First-principles data

Formula, Symmetry, System, Theory, Result
ZrCl4, "P2/c, no. 13", at 8 GPa, HSE06@PBE, calculated E_g^dir 4.487 eV
Hf2MgCaP4, "P4/mmm, no. 123", +6.75% shear strain between [110] and [001], LAK, D(E) averaged from about 0.2 eV below to about 0.2 eV above E_F 0.177 states/eV per atom; strain energy 15.75 meV atom⁻¹; shear stress σ_s 3.781 GPa